Simulation summary

trigonal AuGaS2 (P-3m1)
functional: r2SCAN
density ρ: 7.665 g/cm3
mean NN distance: 2.560 Å
lattice constant a: 3.541 Å
lattice parameter c: 6.600 Å
mean bond length between the S site and its 6 nearest neighbours: 2.634 Å

trigonal AgPd (P3m1), biaxial ε∥ = -1.2%, (11-20) plane
functional: PET-OMat-S (machine-learned potential)
volume per atom: 16 Å^3/atom

trigonal Zn2SSe (P3m1), ε_biax = +3% in the (0001) plane, all other strains zero
functional: SevenNet-0 (machine-learned potential)
energy relative to the unstrained structure: 17.25 meV per atom
average in-plane stress (tensile positive): 3.919 GPa

tetragonal Sr2TiSnO6 (I4/m), uniaxial strain ∥ [100]: -1.6%
functional: PBEsol
lattice parameter c: 8.057 Å
density ρ: 5.877 g/cm3
mean NN distance: 2.081 Å
shortest Ti nearest-neighbour distance: 1.938 Å
distance from titanium to the furthest atom in its first coordination sphere: 1.966 Å
mean ε_trans: 0.415 %